RPBE//rev-vdW-DF2 run on *CH3NH2 → *CH3NH + *H over Ru(10-15) (remark: not checked against measurements) finished: ΔE_rxn (species adsorbed separately) = -0.49 eV
rev-vdW-DF2 run on reaction MoCp(CO)2(NO)* → Mo(CO)2(NO)* + (Cp)* on Mo(321) (remark: this method puts whole depositions too far uphill) finished: ΔE_rxn (species adsorbed separately) = -0.75 eV
rev-vdW-DF2//r2SCAN+rVV10 run on amorphous SiO2 with 4.1 OH/nm², reaction O-H* + AlMe2(OiPr) → O-AlMe(OiPr)* + CH4 (AlMe2(OiPr) = isopropoxodimethylaluminium) at a full inhibitor layer of (dimethylamino)trimethylsilane (bound by SiMe3(NMe2) + H* → SiC3H9* + C2H7N; 2.8 per nm²), less one molecule per cell,, supercell area of 1.45 nm² (remark: not checked against measurements; one patch of a glass that a learned potential made; the separated products may be too high; the slab has a lower form) finished: energy of the separated products relative to the separated reactants = -1.87 eV